Simulation summary

Task: estimate the B3LYP result for CdCs2Ge3Se8 (P2_12_12_1) (remark: it relaxed far from the starting structure).
Answer: formation energy -0.75 eV/atom

Task: estimate the PBE0 result for Pb4V2O21Se6 (Fdd2).
Answer: formation energy -1.25 eV/atom